Computed values

In experiments on LaRu4As12 (Im-3), a = 8.508 Å (filled skutterudite). filled skutterudite LaRu$_4$As$_{12}$ was studied in r2SCAN, where its lattice constant a equals 8.545 Å. Mg$_3$CdZn$_4$O$_8$ [No. 156] was studied in r2SCAN, where its lattice constant a equals 3.279 Å and its lattice constant c equals 21.16 Å. Cs$_2$ScCl$_5$ [No. 123] was studied in r2SCAN, where its lattice constant a equals 7.498 Å and its lattice constant c equals 5.047 Å. Sc substituting for Cd in Cu2CdGeTe4 [I-42m] (1 in 4) was studied in r2SCAN, where its lattice constant a equals 6.194 Å, its lattice constant c equals 12.04 Å, its mean distance from the doped site to its 4 nearest neighbours equals 2.808 Å and its change in volume per atom equals 0.723 %. A gallium dopant on a tin site in chalcopyrite ZnSnAs$_2$ (1 of 8 replaced) was studied in r2SCAN, where its lattice constant a equals 5.820 Å, its lattice constant c equals 11.75 Å, its mean distance from the doped site to its 4 nearest neighbours equals 2.474 Å and its change in volume per atom equals -1.644 %. An arsenic dopant on an antimony site in Cs$_2$TlSb [No. 44] (1 of 9 replaced) was studied in r2SCAN, where its lattice constant a equals 4.624 Å, its lattice constant b equals 6.349 Å, its lattice constant c equals 12.38 Å, its mean distance from the doped site to its 2 nearest neighbours equals 2.800 Å and its change in volume per atom equals -0.975 %. A ruthenium dopant on a titanium site (next to 4 C and 2 N) in HfTi$_3$C$_2$N$_2$ [No. 123] (1 of 12 replaced) was studied in r2SCAN, where its lattice constant a equals 4.383 Å, its lattice constant c equals 4.350 Å, its mean distance from the doped site to its 6 nearest neighbours equals 2.231 Å and its change in volume per atom equals -0.205 %. Te substituting for Bi in SrZnBiF [P4/nmm] (1 in 8) was studied in r2SCAN, where its lattice constant a equals 4.433 Å, its lattice constant c equals 9.284 Å, its mean distance from the doped site to its 4 nearest neighbours equals 2.861 Å and its change in volume per atom equals 0.132 %. A bismuth dopant on a sulfur site in TeS$_2$ [No. 5] (1 of 16 replaced) was studied in r2SCAN+D3(BJ), where its lattice constant a equals 7.946 Å, its lattice constant b equals 4.177 Å, its lattice constant c equals 4.970 Å, its mean distance from the doped site to its nearest neighbour equals 2.605 Å and its change in volume per atom equals 1.511 %. Nb substituting for Ti in BaTiN2 [P4/nmm] (1 in 8) was studied in r2SCAN, where its lattice constant a equals 4.003 Å, its lattice constant c equals 8.026 Å, its mean distance from the doped site to its nearest neighbour equals 1.855 Å and its change in volume per atom equals 0.721 %. Within r2SCAN, an arsenic dopant on a selenium site in Sn$_3$Ge$_4$SeTe$_6$ [No. 160] (1 of 4 replaced) is found to have a lattice constant a of 4.244 Å, a lattice constant c of 78.94 Å, a mean distance from the doped site to its 6 nearest neighbours of 2.916 Å and a change in volume per atom of -0.792 %. Within r2SCAN, CoPd$_2$ [No. 71] is found to have a lattice constant a of 2.705 Å, a lattice constant b of 3.751 Å, a lattice constant c of 8.228 Å, a density of 10.81 g/cm³, a mean distance to the nearest neighbour of 2.655 Å and a shortest distance between two atoms of 2.650 Å.